{"compound": "transformation of HF plus SiH2(OH)(GeH3) into SiH2F(GeH3) plus H2O under aqueous conditions", "system": "1 M in pure H2O, no dissociation, no explicit solvent waters", "method": "ωB97M-V/C-PCM//B3LYP-D4", "remark": "checked against only a few measurements", "Gibbs free energy of reaction at 25 °C [kJ mol⁻¹]": -28.1}
{"compound": "monoclinic HfO2", "system": "Ti_Hf-Ba_Hf, charge -3, spin 1/2, about C1 symmetry, nucleus: Ba with 8 O at 2.39 to 3.37 Å, part of the defect, 3.64 Å from the atom with the most spin", "method": "r2SCAN on HSE06 geometries", "remark": "the isotropic part lacks core polarization", "isotropic ¹³⁷Ba hyperfine coupling a [MHz]": -2.82, "anisotropic ¹³⁷Ba hyperfine parameter b (A∥ = a + 2b) [MHz]": -0.56}
{"compound": "wurtzite ZnO, clean (10-10) surface", "system": "ordered monolayer of the thiol C11H22S (R-SH → RS* + H*, R = undec-10-enyl, H* on a surface anion), Γ = 2.98 molecules nm⁻², 1/cell", "method": "optB88-vdW on rev-vdW-DF2 geometries", "remark": "not checked against measurements", "monolayer formation energy per molecule from the uncoated substrate and the vapor (negative values favorable) [eV]": -3.10}
{"compound": "amorphous InGaZnO4 with 6.9 OH/nm²", "system": "band of the symmetric Mo-O stretch of O bonded to Ga and Mo (mixed with the Ga-O stretch of O bonded to Ga and Mo; one mode per cell) at the reacting site after the step O-H* + O-MoO2Cl* → (O)2MoO2* + HCl (earlier: MoO2Cl2 binds at O-H and loses Cl as HCl), cell covering 1.2 square nanometres", "method": "rev-vdW-DF2", "remark": "one small patch, and a learned potential made the glass; the product may have lower forms", "mean bond distance of the stretching bonds [angstrom]": 1.856}
{"compound": "the gas-phase oxidative addition NbCp(CO)3 + SiH2Cl2 → Nb(SiH2Cl)CpCl(CO)3", "method": "ωB97X-D3(BJ)", "Hirshfeld (stockholder) charge of niobium in the product [e]": 0.34}
{"compound": "hydroxylated α-Al2O3(0001) surface (15.3 bridging OH nm⁻²)", "system": "reaction O-H* + SbCl3 → O-SbCl2* + HCl (first ligand exchange), cell cross-section 1.37 nm² parallel to the surface", "method": "RPBE//r2SCAN+rVV10", "remark": "r2SCAN+rVV10 missed its lab check on barriers; a higher saddle may lie on the way", "surface reaction barrier from the adsorbed reactant, E_act [eV]": 1.15, "ΔE‡ measured from the infinitely separated reactants [eV]": 1.10, "E_a,rev (largest minimum-to-saddle rise) [eV]": 0.58}
{"compound": "bare Ir(111) substrate", "system": "ordered monolayer of the thiol C6HF5S (R-SH → RS* + ½ H2, R = pentafluorophenyl), Γ = 3.14 molecules nm⁻², 2/cell", "method": "rev-vdW-DF2", "remark": "this kind of calculation missed its lab check; such tilts were far too large; a ring has leant over, and binds through its carbons", "average tail tilt angle from the surface normal [degrees]": 44}
{"compound": "amorphous Ga-Zn-O with Ga:Zn = 1:5", "system": "O atom (bonded to 1 Ga and 2 Zn; 3.77 Å from the defect) at interstitial H (charge +1; as a hydroxyl; nearest metals Ga at 2.4 Å, Zn at 2.4 Å, Zn at 2.5 Å, Ga at 2.6 Å and Zn at 2.7 Å)", "method": "LAK on r2SCAN geometries", "remark": "such values missed their lab check; a learned potential made the glass", "¹⁷O quadrupole coupling C_Q (eQV_zz/h) [MHz]": 3.91}